{"formula": "Ru(EtCp) adsorbed on Al-terminated RuAl(100)", "xc": "rev-vdW-DF2", "shortest Ru-Al distance (adsorbate Ru, surface Al) [Å]": 2.50, "d_min(Ru_ads-Ru_surf) [Å]": 2.94, "length of the longest C-C bond within the adsorbed species [Å]": 1.53, "max. Ru-C bond length (adsorbate) [Å]": 2.27}